Computed values

NbZrBaNaO6 in F-43m, cubic
functional: SevenNet-0 (machine-learned potential)
formation energy: -2.85 eV per atom

In5AlPSb5 in Cm
functional: PBE
formation energy: -0.13 eV per atom

SRO in Cmcm, orthorhombic
functional: PBEsol
formation energy: -1.86 eV per atom

MoPBr in P-6m2
functional: PET-OMat-S (machine-learned potential)
remark: doubtful: it includes the strain energy of another functional's geometry
formation energy: 0.04 eV per atom

w-BN in P63mc
functional: PBEsol
formation energy: -1.37 eV per atom
experimental value: formation enthalpy -262 kJ/mol (w-BN (wurtzitic), 298 K, derived from measured w-BN to h-BN transformation enthalpy, differential scanning calorimetry)

HfScSi in P6_3/mmc, hexagonal
functional: r²SCAN+rVV10
remark: doubtful: it includes the strain energy of another functional's geometry
formation energy: -0.51 eV per atom

Zn5S2Se2Te in Imm2
functional: PBEsol
formation energy: -0.65 eV per atom

ordered In0.5Ga0.5As0.5Sb0.5 in R3m, rhombohedral
functional: PW91
formation energy: -0.23 eV per atom

ordered NaTa0.5Nb0.5O3 in P4/mmm, tetragonal
functional: RPBE
formation energy: -2.57 eV per atom

SiWSe5 in I4mm
functional: PBEsol
formation energy: 0.34 eV per atom

GeIn2Te4 in R3m, rhombohedral
functional: PET-MAD-S 1.6 (machine-learned potential)
remark: doubtful: it includes the strain energy of another functional's geometry
formation energy: -0.29 eV per atom

CoFe6Hf4Ge6 in Im-3m, cubic
functional: PBE
formation energy: -0.47 eV per atom

Al2Cu3Co3 in Fmmm, orthorhombic
functional: PBEsol
formation energy: -0.18 eV per atom

potassium dichloroargentate in P-3m1, trigonal
functional: PBEsol
formation energy: -1.16 eV per atom

HfEr in P-6m2, hexagonal
functional: PBEsol
formation energy: 0.12 eV per atom

PtCo3GeSi3 in R3, rhombohedral
functional: PBEsol
remark: doubtful: it includes the strain energy of another functional's geometry
formation energy: -0.49 eV per atom